Simulation summary

optB88-vdW gives WNbO4 (Cmmm) (remark: doubtful: it includes the strain energy of another functional's geometry) a formation energy of -2.4 eV/atom.
r2SCAN meta-GGA predicts that the Ge-I(111) surface (16.6 Å film, hydrogen-capped) has an ionization energy of 4.6 eV.
r2SCAN meta-GGA gives the In3GaAlP5(11-20) surface (R3m) (4.0 Å film) an ionization energy of 5.8 eV.
DFT (PBE) predicts that a W_Na center in Na2Au (I4/mcm) (1 in 16) (remark: doubtful: it includes the strain energy of another functional's geometry) has a substitution energy of 4.4 eV.